First-principles data

formula & case & functional & remark & result \\
\hline
the reaction cyclo[C(C(C)(CH3))CHCHC(C)CHCH]* + O* → cyclo[C(C(C)(CH3))CHCC(C)CHCH]* + OH* on Ru(10-11) & - & optB88-vdW//rev-vdW-DF2 & not checked against measurements & reaction energy at infinite separation of the adsorbed species 0.67 eV \\
carbon-doped oxide (SiCOH) with two CH3 for every three Si (amorphous Si27C18O45H54 model) & reaction Si-CH3 + HF → Si-F + CH4 of one molecule with one Si-CH3 bond, for one 1.83 Å Si–C bond selected for low transition-state energy, attacked Si coordinated by 3 O and 1 C, leaving C by 3 H and 1 Si, at 109°, 110° and 113° to the breaking bond & rev-vdW-DF2 on r²SCAN+rVV10 geometries & the same calculation in r2SCAN+rVV10 missed its lab check on reaction energies; the glass is a bond-switching model & reaction energy (relative to the gas-phase molecule and pristine glass, by-product in the gas phase, negative if exothermic) -1.43 eV \\
surface reaction Ir(CH2CHCH2)3_ads → Ir(CH2CHCH2)2_ads + CH2CHCH2_ads over Ir(111) & - & r²SCAN+rVV10//rev-vdW-DF2 & this method puts whole depositions too far uphill & reaction energy at infinite separation of the adsorbed species -3.53 eV \\
the reaction CH3C(O)O* + O* → CH2C(O)O* + OH* on Rh(211) & - & optB88-vdW//rev-vdW-DF2 & not checked against measurements & reaction energy at infinite separation of the adsorbed species 0.21 eV \\
clean Cu(111) surface & reaction Ru(tmm)(CO)3 → Ru(tmm)(CO)2* + CO* (Ru(tmm)(CO)3 = tricarbonyl(trimethylenemethane)ruthenium) at a full inhibitor layer of pyridine (bound by pyridine → C5H4N* + ½ H2; 4.7 per nm²), less one molecule per cell,, 1.48 nm² supercell & r²SCAN+rVV10 & not checked against measurements; the inhibitors move aside, over an unknown barrier & ΔE_rxn (separated reactants → adsorbed products) 0.71 eV \\
step MoO(OH)Cl2* + H* → MoOCl2* + H2O* on Mo3Si(110) with Si termination & - & optB88-vdW//rev-vdW-DF2 & this method puts whole depositions too far uphill & reaction energy at infinite separation of the adsorbed species 0.26 eV \\
clean W(110) surface & reaction SiH2(NEt2)2 → SiH(NEt2)2* + H* (SiH2(NEt2)2 = bis(diethylamino)silane) at a full inhibitor layer of butanethiol (bound by BuSH → C4H9* + S* + ½ H2; 2.7 per nm²), 1.48 nm² supercell & optB88-vdW//r²SCAN+rVV10 & not checked against measurements; the inhibitors move aside, over an unknown barrier & ΔE_rxn (separated reactants → adsorbed products) -0.96 eV \\
reaction between adsorbed Si3H8 and one chlorine adatom yielding surface-bound SiH3SiH2SiH2 and HCl on the Si-terminated (011) face of IrSi (axes chosen so that b < a < c) & - & r²SCAN+rVV10//rev-vdW-DF2 & not checked against measurements; an adsorbate has partly split & reaction energy at infinite separation of the adsorbed species -0.86 eV \\
reaction MoCp(CO)(NO)* → MoCp(CO)* + NO* on Mo(111) & - & optB88-vdW//rev-vdW-DF2 & this method puts whole depositions too far uphill & reaction energy at infinite separation of the adsorbed species 0.06 eV \\
amorphous Si3N4 film surface with NH2 and NH site densities of 4.3 and 4.3 nm⁻², respectively & reaction [C7H5O2]* + MoO2Cl2 → Cl* + [C7H5O2]MoO2Cl at a full inhibitor layer of benzoic acid (bound by PhCOOH + NH2* → C7H5O2* + NH3; 4.3 per nm²), 1.16 nm² supercell & rev-vdW-DF2//r²SCAN+rVV10 & not checked against measurements; its edge-sharing tetrahedra may be unusually reactive; one patch of a glass that a learned potential made; the slab has a lower form & ΔE_rxn (separated reactants → adsorbed products) 0.40 eV; ΔE_r for non-interacting reactants going to non-interacting products 0.48 eV \\
the reaction CoHCl* + H* → CoCl* + H2* on Al/Co-terminated CoAl(110) & - & r²SCAN+rVV10//rev-vdW-DF2 & this method puts whole depositions too far uphill; the energy of spin polarization is rev-vdW-DF2's; the program warned about an electronic state; the slab's lower magnetic state isn't used & reaction energy at infinite separation of the adsorbed species 1.30 eV \\
the reaction (Cp)* → cyclo[CCHCHCHCH]* + H* on Al/Rh-terminated RhAl(110) & - & RPBE//rev-vdW-DF2 & not checked against measurements & reaction energy at infinite separation of the adsorbed species 0.54 eV \\